Computed values

gas-phase reaction MoOF4 + cyclo[OSiH2OSiH2OSiH2] → MoO(OSiH2OSiH2OSiH2F)F3, second reactant: a molecular model of a siloxane ring of three Si; surface modeled: silica by r2SCAN-D4//ωB97X-D3(BJ) (remark: not checked against measurements; the new group bends back onto the metal, which a surface may not allow) → 298 K reaction enthalpy -82.6 kJ mol⁻¹
InF3 + SiCl3 → InF2 + SiCl3F (abstraction, gas phase) by CCSD(T)//ωB97X-D3(BJ) → 298 K reaction enthalpy -216.2 kJ mol⁻¹
the gas-phase reaction Hf(N(CH3)2)3Cp + Si(OH)(NH2)3 → Hf(OSi(NH2)3)(N(CH3)2)2Cp + HN(CH3)2, second reactant: a molecular model of a silanol on nitride; surface modeled: silicon nitride by PW6B95-D3(BJ)//ωB97X-D3(BJ) (remark: not checked against measurements) → 298 K reaction enthalpy -93.9 kJ mol⁻¹
the gas-phase reaction InMe2(OiPr) + H2O → InMe2(OH) + iPrOH by CCSD(T)//PBE0-D3(BJ) (remark: not checked against measurements) → ΔH_298K for the reaction 5.6 kJ mol⁻¹
gas-phase reaction P(OtBu)3 + H2O → P(OH)(OtBu)2 + tBuOH by r2SCAN-D4//PBE0-D3(BJ) (remark: not checked against measurements) → ΔH_298K for the reaction -2.7 kJ mol⁻¹
gas-phase reaction CH3NHCCH → CHCNH + CH3 by CCSD(T)//PBE0-D3(BJ) → ΔH_298K of reaction 279.8 kJ mol⁻¹
gas-phase reaction HMe-amd → CH3NCCH2 + CH3NH2, HMe-amd: N,N'-dimethylacetamidine by optB88-vdW//PBE0-D3(BJ) (remark: not checked against measurements) → ΔH_298K of reaction 140.0 kJ mol⁻¹
gas-phase reaction Al(CH3O)I2 → AlHI2 + HCHO by optB88-vdW//PBE0-D3(BJ) (remark: not checked against measurements) → ΔH_298K of reaction 204.1 kJ mol⁻¹
H + TiI4 → HI + TiI3 (abstraction, gas phase) by r2SCAN-D4//ωB97X-D3(BJ) (remark: the same calculation in ωB97M-V missed its lab check on transition metals' reaction enthalpies) → 298 K reaction enthalpy -39.1 kJ mol⁻¹
gas-phase reaction ZnH(NEt2) → ZnH2 + EtN=CHMe by PBE0-D3(BJ) (remark: not checked against measurements) → ΔH_298K for the reaction 104.9 kJ mol⁻¹, reaction entropy change at 298 K, 1 bar 154 J/(mol K)
gas-phase formation of WO(SiH3)Cl3 and HCl from WOCl4 and SiH4 by silylation by ωB97M-V//ωB97X-D3(BJ) (remark: not checked against measurements) → 298 K reaction enthalpy 59.9 kJ mol⁻¹, Gibbs free energy of reaction at 100 °C and 1 bar 53.6 kJ mol⁻¹, Gibbs free energy of reaction at 200 °C and 1 bar 51.9 kJ mol⁻¹, Gibbs free energy of reaction at 300 °C and 1 bar 50.1 kJ mol⁻¹, Gibbs free energy of reaction at 400 °C and 1 bar 48.1 kJ mol⁻¹
the gas-phase reaction cyclo[C(CH3)CH2CH2CH2CH2CH] → cyclo[C(CH3)CH2CH2CH2CHCH] + H by rev-vdW-DF2//PBE0-D3(BJ) (remark: not checked against measurements) → ΔH_298K of reaction 336.5 kJ mol⁻¹